DFT results

r2SCAN run on SrAu10Zn2 [Fmmm], (001) surface finished: work function = 4.49 eV
r2SCAN run on Ta9VO25 [I-4] finished: shear modulus = 83 GPa, Young's modulus = 216 GPa
r2SCAN+U run on Pb5HfTi4O15 [Cm] finished: magnetic moment = 0.00 μB per atom
r2SCAN run on Cd2Nb2O7 [Fd-3m], neutral O vacancy (VO) finished: change of the net moment by a vacancy = 0.00 μB
r2SCAN+rVV10 run on ZnInAsTe [Pmm2] finished: magnetic moment = 0.00 μB per atom
r2SCAN run on Ba5Bi5O13 [C2] finished: volume = 18.3 Å³ per atom
r2SCAN run on Sr3PbI8 [P-1] finished: shear modulus = 9 GPa, Young's modulus = 23 GPa
r2SCAN run on Ag8Zn4In [C2/m] finished: magnetic moment = 0.00 μB per atom
r2SCAN run on Ba2ReN3 (001) surface [Cmce] finished: work function = 2.74 eV
r2SCAN+rVV10 run on K2SiSe4 [C2/m] finished: magnetic moment = 0.00 μB per atom
r2SCAN+rVV10 run on HfTi3O8 (010) surface [P-1] finished: surface energy = 1.27 J/m²
r2SCANh run on NiIn18Mo2O36 [P1] finished: density = 6.97 g/cm³, energy above competing phases = 84 meV/atom
r2SCAN run on Ba(SCN)2 [C2/c] finished: bulk modulus = 19 GPa
HSEsol run on BaSeF [Cmce] finished: calculated least direct gap = 2.58 eV, density = 5.28 g/cm³, energy above competing phases = 12 meV/atom
r2SCAN+rVV10 run on Sr2CdAs2 (130) surface [Cmc21] finished: surface energy = 0.78 J/m²
r2SCAN run on Ba2CeO4 [Pbam] finished: volume = 18.6 Å³ per atom
r2SCAN+rVV10 run on CdBeO2 [I-42d] finished: magnetic moment = 0.00 μB per atom
r2SCAN run on Ra3Ir2O9 [R-3c] finished: magnetic moment = 0.00 μB per atom
r2SCAN+DMFT at 600 K with a fixed double counting run on MnNi6As [P4/mmm], double counting: fixed, kelvin: 600 finished: magnetic ions' share of the states at the poorer edge of the gap by DMFT, taken as 0 if there is no gap or a wide band sets it = 0.00 %
r2SCAN run on CuAuSn [I4/mmm] finished: density = 11.62 g/cm³, energy above competing phases = 24 meV/atom, cohesive energy = 3.59 eV/atom, states at Fermi level = 0.29 per eV per atom
rev-vdW-DF2 run on Nb3SeI3Cl4 [P3m1] finished: calculated band gap = 0.79 eV
r2SCAN+U run on Mg14CdFeSi8O32 [P-1] (remark: the magnetic order is undecided) finished: largest atomic moment = 3.49 μB, magnetisation = 0.08 T, lead of parallel spins over the best other order = 0.0 meV per magnetic atom
r2SCAN run on La3Ag3As4 [I-43d] finished: formation energy = -0.91 eV per atom
r2SCAN run on BaPd2As2 (001) surface [I4/mmm] finished: surface energy = 0.90 J/m²